crystal; symmetry; functional; remark; magnetic moment [μ_B/atom]
Fe9Te8; Fm-3m, No. 225; r2SCAN; the magnetic order is undecided; 0.00
Ba3Cu2O5; Immm; r2SCAN+U; -; 0.00
AgCuIn2S4; P2_1, No. 4; r2SCAN; -; 0.00
Tl2Si2O5; Pbcn; HSE06; -; 0.00
TiTaO4; Pmc2_1, No. 26; PBEsol; -; 0.16
AsP; R3m, No. 160; r2SCAN+rVV10; -; 0.00
Na2InAlGe4; Cc, No. 9; r2SCAN+rVV10; -; 0.00
Zn5Ga12O2N14; Imm2, No. 44; HSEsol; -; 0.00
V2NiSi; P42/mmc; r2SCAN; -; 0.08
CdZrTe2I2; P-3m1; r2SCAN+D4; -; 0.00
Tl3TaSe2; R3m, No. 160; r2SCAN+rVV10; -; 0.00
Sb2AsSe; Cm, No. 8; r2SCAN+rVV10; -; 0.00
Ba3Lu2In2O9; R3; r2SCAN; -; 0.00
SrZnBiH; P4/nmm, No. 129; HSE06; -; 0.00
CaTiVCo2Sb3; P3m1, No. 156; r2SCAN; -; 0.00
RbPt6Cd6; Immm, No. 71; r2SCAN; -; 0.00
DyScSe3; Pnma, No. 62; r2SCAN+rVV10; 4f moments left out; 0.00
TiTc3; Fm-3m, No. 225; r2SCAN; -; 0.00
Al4C2SeS; I-4, No. 82; r2SCAN; -; 0.00
MgGe4Te2; R-3m; HSE06+D3; -; 0.00
Mg6NiPd5; P-3m1; r2SCAN; -; 0.00
TlSbS2; P2_1/c, No. 14; r2SCAN; -; 0.00
ZrSn2O6; Pmn2_1, No. 31; r2SCAN; -; 0.00
La3AgIn2Se8; I-42d, No. 122; r2SCANh; -; 0.00